Crystal  Space group  Case  Theory  Remark  Result
Ni-Cu compound Ni₇Cu₂  P6̄2m  (101̄0) face, 17.6 Å film  EAM (force field)  -  surface energy 2.81 J/m²
Cs₂CaClI₃  Immm  (100) face, 10.7 Å film  DFT-r2SCAN  -  electron affinity 1.21 eV
α-Mg₂C₃  -  Au(Mg) defect, 1 in 12  DFT-PBEsol  doubtful  net spin moment of the cell 0.402 μB; largest spin moment on one atom 0.045 μB
ordered TiIn₀.₅Ga₀.₅  P4/mmm  (110) face, 6.1 Å film  DFT-HSE06  -  theoretical band gap 0.00 eV